Task: estimate the ωB97X-D3(BJ) result for gaseous GeMe3Cl (name: chlorotrimethylgermane).
Answer: E$_{ZPE}$ 3.046 eV

Task: estimate the ωB97X-D3(BJ) result for gaseous Ti(OMe)3(SMe)⁻ (doublet, anion of: (methanethiolato)trimethoxotitanium).
Answer: E$_{ZPE}$ 4.400 eV

Task: estimate the ωB97X-D3(BJ) result for gaseous Sn(O2CH)2 (name: bis(formato)tin).
Answer: E$_{ZPE}$ 1.295 eV

Task: estimate the ωB97X-D3(BJ) result for gaseous BN⁺ (quartet, cation of: boron mononitride).
Answer: E$_{ZPE}$ 0.071 eV and harmonic vibrational frequency 1137 cm^-1

Task: estimate the ωB97X-D3(BJ) result for gaseous AsOI2⁺ (singlet, rearranged, cation of: diiodooxoarsenic).
Answer: E$_{ZPE}$ 0.117 eV

Q: What does ωB97X-D3(BJ) give for gaseous SiMe(SiH3)⁻ (doublet, anion of: methyl(silyl)silicon)?
A: The E$_{ZPE}$ is 1.626 eV.

Q: What does ωB97X-D3(BJ) give for gaseous Sn(allyl)⁺ (singlet, cation of: (allyl)tin)?
A: The E$_{ZPE}$ is 1.900 eV.

Q: What does ωB97X-D3(BJ) give for gaseous ZrCpH (name: (cyclopentadienyl)hydridozirconium)?
A: The E$_{ZPE}$ is 2.397 eV.

Task: estimate the ωB97X-D3(BJ) result for gaseous WO(NMe2)⁻ (triplet, anion of: (dimethylamido)oxotungsten) (remark: a ground state's spin is unsure).
Answer: E$_{ZPE}$ 2.274 eV

Task: estimate the ωB97X-D3(BJ) result for gaseous Ga(vinyl)3⁺ (doublet, cation of: trivinylgallium).
Answer: E$_{ZPE}$ 3.368 eV

Q: What does ωB97X-D3(BJ) give for gaseous Re(O)H⁺ (doublet, cation of: hydridooxorhenium) (remark: a ground state's spin is unsure)?
A: The E$_{ZPE}$ is 0.257 eV.

Q: What does ωB97X-D3(BJ) give for gaseous IrFCl2 (name: dichlorofluoroiridium)?
A: The E$_{ZPE}$ is 0.121 eV.